Q: What does PBEsol, with HSE06's band energies give for Be2AsN3 (space group Imm2) (carriers: holes)?
A: The p-type Seebeck coefficient magnitude predicted by that model for 10¹⁸ carriers/cm³ is 590 uV/K and the m*_DOS,h (HSE06 bands) is 2.91 m_0.